Task: estimate the DFT (r2SCAN) result for Hf2ON2 in P1.
Answer: minimum Hf–N interatomic distance 2.03 Å and minimum Hf–O interatomic distance 2.11 Å

Q: What does DFT (r2SCAN) give for ordered Hf0.5Ti0.5As in R3m, #160?
A: The DOS(E_F) is 0.21 per eV per atom.

Q: What does r2SCAN+rVV10 give for PaBaK2Te4 in P2/m, #10?
A: The K 3p PDOS per atom integrated over occupied states is 6.0, the DOS-weighted average of E − E_VBM over occupied K 3p states is -14.31 eV, the Ba 5p PDOS per atom integrated over occupied states is 6.0, the DOS-weighted average of E − E_VBM over occupied Ba 5p states is -13.25 eV, the Pa 6d PDOS per atom integrated over occupied states is 2.4 and the Pa 5f PDOS per atom integrated over occupied states is 1.8.

Task: estimate the DFT (r2SCAN) result for MnNb4Si3 in I4/mcm, #140.
Answer: principal component of the electric field gradient at the niobium site 3.03 ×10²¹ V/m², asymmetry parameter of the electric field gradient at Nb 0.53, magnitude of the Nb quadrupole coupling constant 23.4 MHz, highest ν_NQR(Nb) 3.81 MHz, principal component of the electric field gradient at the manganese site -4.73 ×10²¹ V/m² and asymmetry parameter of the electric field gradient at Mn 0.23